## trigonal C3 Nb1 Ta1 Ti1 [#156], +2.25% biaxial strain parallel to (10-10)
r²SCAN results
D(E) averaged from about 0.2 eV below to about 0.2 eV above EF: 0.309 states/eV per atom

## monoclinic Hf1 Mo1 N4 Nb2 [#10], +2% biaxial strain parallel to (001)
GGA-PBEsol results
D(E) averaged from about 0.2 eV below to about 0.2 eV above EF: 0.313 states/eV per atom
strain-induced change in total energy: 16.18 meV per atom
mean in-plane stress σ∥ (positive = tensile): 11.81 GPa

## tetragonal Al2 Co1 Ge1 Ni2 [#99], uniaxially strained by +2.4% along [110], zero transverse strain
GGA-PBE results
D(E) averaged from about 0.2 eV below to about 0.2 eV above EF: 0.514 states/eV per atom
near-EF spin polarization: -8.16 %
highest spin magnetic moment among all atomic sites: 0.654 μ_B
strain-induced change in total energy: 5.122 meV per atom
σ (uniaxial, tension positive): 5.386 GPa

## trigonal Cd2 Cl1 Sb1 [#156]
LDA results
D(E) averaged from about 0.2 eV below to about 0.2 eV above EF: 0.234 states/eV per atom
Fermi-surface average of vF: 6.453 10⁵ m/s

## hexagonal Ag1 Cu1 In1 Pd3 [#187], at 2.5 GPa
GGA-PBE results
D(E) averaged from about 0.2 eV below to about 0.2 eV above EF: 0.376 states/eV per atom

## SrZnTaO4 [I4mm], on the lattice of SrZnRuO4
optB86b-vdW results
D(E) averaged from about 0.2 eV below to about 0.2 eV above EF: 0.298 states/eV per atom

## W2ReMoO8, sheet, +1.5% biaxial strain in its plane
GGA-PBEsol results
D(E) averaged from about 0.2 eV below to about 0.2 eV above EF: 0.241 states/eV per atom
average in-plane stress σ2D (+ tensile, − compressive): 4.388 N/m

## W3Ta [P2/m]
GGA-PBE results
D(E) averaged from about 0.2 eV below to about 0.2 eV above EF: 0.358 states/eV per atom
Fermi-surface average of vF: 7.437 10⁵ m/s

## As1 Cl1 Cu1 In1, two-dimensional (2D) nanosheet
RPBE results
remark: doubtful
D(E) averaged from about 0.2 eV below to about 0.2 eV above EF: 0.524 states/eV per atom

## cubic dimagnesium plumbide [#225], constrained to the Mg2Sn lattice
GGA-PBEsol results
remark: doubtful
D(E) averaged from about 0.2 eV below to about 0.2 eV above EF: 0.088 states/eV per atom

## fluorite-type copper dialuminide [#225]
GGA-PBEsol results
D(E) averaged from about 0.2 eV below to about 0.2 eV above EF: 0.276 states/eV per atom
Fermi-surface average of vF: 11.48 10⁵ m/s

## rhombohedral N4 Nb3 Zr1 [#166], at 6 GPa
r²SCAN results
remark: doubtful
D(E) averaged from about 0.2 eV below to about 0.2 eV above EF: 0.434 states/eV per atom

## trigonal C4 Nb3 Ta3 [#156]
LDA results
D(E) averaged from about 0.2 eV below to about 0.2 eV above EF: 0.585 states/eV per atom

## TiMoN2 [P-3m1]
GGA-PBE results
D(E) averaged from about 0.2 eV below to about 0.2 eV above EF: 0.291 states/eV per atom
Fermi-surface average of vF: 3.482 10⁵ m/s

## tetragonal Al1 K1 Nb2 O6 [#121]
GGA-PBEsol results
D(E) averaged from about 0.2 eV below to about 0.2 eV above EF: 0.507 states/eV per atom

## tetragonal Ca1 P2 Pd2 [#139], +3% biaxial strain in (001), no Poisson relaxation
GGA-PBEsol results
D(E) averaged from about 0.2 eV below to about 0.2 eV above EF: 0.367 states/eV per atom
strain-induced change in total energy: 21.77 meV per atom
mean in-plane stress σ∥ (positive = tensile): 6.732 GPa

## hexagonal Ge1 Sn1 [#194]
r²SCAN results
D(E) averaged from about 0.2 eV below to about 0.2 eV above EF: 0.496 states/eV per atom
Fermi-surface average of vF: 10.17 10⁵ m/s

## MoN [P63/mmc], +0.8% biaxial strain in the (0001) plane
r²SCAN results
D(E) averaged from about 0.2 eV below to about 0.2 eV above EF: 0.369 states/eV per atom
strain-induced change in total energy: 2.857 meV per atom
mean in-plane stress σ∥ (positive = tensile): 5.622 GPa

## CsCl-type TiCu, relaxed from the CsCl structure type
AM05 results
D(E) averaged from about 0.2 eV below to about 0.2 eV above EF: 1.856 states/eV per atom
Fermi-surface average of vF: 2.022 10⁵ m/s

## tetragonal Ni2 W1 [#139]
rSCAN results
D(E) averaged from about 0.2 eV below to about 0.2 eV above EF: 0.589 states/eV per atom
Fermi-surface average of vF: 1.821 10⁵ m/s

## TiClF [P63/mmc]
LDA results
D(E) averaged from about 0.2 eV below to about 0.2 eV above EF: 0.753 states/eV per atom
near-EF spin polarization: 47.00 %
highest spin magnetic moment among all atomic sites: 0.460 μ_B

## cubic Al1 Cu1 [#221]
GGA-PBEsol results
D(E) averaged from about 0.2 eV below to about 0.2 eV above EF: 0.323 states/eV per atom
Fermi-surface average of vF: 8.850 10⁵ m/s

## trigonal Pt1 Re1 Se4 [#156], at 3 GPa
LDA results
D(E) averaged from about 0.2 eV below to about 0.2 eV above EF: 0.629 states/eV per atom
near-EF spin polarization: 58.67 %
highest spin magnetic moment among all atomic sites: 0.701 μ_B

## Ca2TiMnO6 [P4/mmm]
GGA-PBEsol results
remark: not the ground state; doubtful
D(E) averaged from about 0.2 eV below to about 0.2 eV above EF: 0.069 states/eV per atom
near-EF spin polarization: 93.00 %